First-principles data

LiNiRhF6 (#102) was studied in HSE06 hybrid DFT, where its phonon MFP at 50% of cumulative κL at 300 K from the HSE06 Boltzmann transport equation equals 28.5 nm and its relative contribution of four-phonon processes to the scattering of heat-carrying modes at 300 K, from the Boltzmann transport equation with HSE06 equals 8.2 %.
FeSb3O7 (#4) was studied in r2SCAN meta-GGA, where its volumetric mass density equals 6.12 g/cm³, its energy above the convex hull of competing phases equals 107 meV/atom and its E_coh per atom equals 4.34 eV per atom.